[rev-vdW-DF2//r²SCAN+rVV10] α-cristobalite SiO2(101) with 4.9 single silanols per nm², reaction Ga-O-H* + ZrCl4 → Ga-O-ZrCl3* + HCl (next cycle's ligand exchange; following O-H* + GaMe3 → O-GaMe2* + CH4 and then O-GaMe2* + H2O → O-GaMe(OH)* + CH4 and then O-GaMe(OH)* + H2O → O-Ga(OH)2* + CH4; the grafted Ga is bonded to one O and one OH of the surface), 1.63 nm² cell (remark: r2SCAN+rVV10 missed its lab check on barriers; the starting surface has a lower form): energy barrier relative to the adsorbed reactants = 0.91 eV, relative energy of the TS (separated reactants = 0) = -0.60 eV, transition-state energy relative to the adsorbed products = 0.02 eV, overall barrier for reaction and desorption, taken as the largest uphill energy difference from any earlier to any later state = 1.17 eV